* single Mn atom adsorbed on Cu(110) at a biaxial strain of −3%: transition-state theory on RPBE with r2SCAN+rVV10's prefactor (remark: not checked against measurements; the prefactor is assumed, and may be tenfold off) site-exchange rate per path with a top-layer atom, 25 °C 4e+10 s⁻¹, site-exchange rate per path with a top-layer atom, 100 °C 8.8e+10 s⁻¹